ZnInGaTe2Se2 (P1) | r2SCAN+rVV10 and r2SCAN | largest longitudinal e 0.22 C/m² | largest longitudinal d 3.9 pC/N | largest shear d 7.3 pC/N | size of hydrostatic d 0.6 pC/N | largest longitudinal g 39.9 mV m/N | largest thickness coupling k2 0.6 %
Mn4P6ON12 (I-43m) | r2SCAN and HSE06 | largest longitudinal e 0.19 C/m² | largest longitudinal d 1.0 pC/N | largest shear d 1.8 pC/N | size of hydrostatic d 0.0 pC/N | largest longitudinal g 13.7 mV m/N | largest thickness coupling k2 0.2 %
BaSiTeO6 (P312) | DFT-r2SCAN | largest longitudinal e 0.24 C/m² | largest longitudinal d 2.2 pC/N | largest shear d 6.2 pC/N | size of hydrostatic d 0.0 pC/N | largest longitudinal g 24.0 mV m/N | largest thickness coupling k2 0.2 %
MgBeSn2As4 (I-4) | r2SCAN+rVV10 and r2SCAN | largest longitudinal e 0.03 C/m² | largest longitudinal d 0.6 pC/N | largest shear d 2.0 pC/N | size of hydrostatic d 0.0 pC/N | largest longitudinal g 5.0 mV m/N | largest thickness coupling k2 0.0 %
Cu2ZnGeTeS3 (Cm) | DFT-r2SCAN | largest longitudinal e 0.08 C/m² | largest longitudinal d 1.4 pC/N | largest shear d 2.5 pC/N | size of hydrostatic d 0.4 pC/N | largest longitudinal g 12.8 mV m/N | largest thickness coupling k2 0.1 %
NaHSO4·H2O (Cc) | DFT-r2SCAN | largest longitudinal e 0.37 C/m² | largest longitudinal d 9.6 pC/N | largest shear d 14.7 pC/N | size of hydrostatic d 6.2 pC/N | largest longitudinal g 172 mV m/N | largest thickness coupling k2 5.2 %
HfVSi2O7 (C2) | r2SCAN+U and HSE06 | largest longitudinal e 0.32 C/m² | largest longitudinal d 1.5 pC/N | largest shear d 2.5 pC/N | size of hydrostatic d 1.2 pC/N | largest longitudinal g 19.5 mV m/N | largest thickness coupling k2 0.6 %
LiMgAs (F-43m) | DFT-r2SCAN | largest longitudinal e 0.10 C/m² | largest longitudinal d 1.2 pC/N | largest shear d 2.1 pC/N | size of hydrostatic d 0.0 pC/N | largest longitudinal g 11.9 mV m/N | largest thickness coupling k2 0.1 %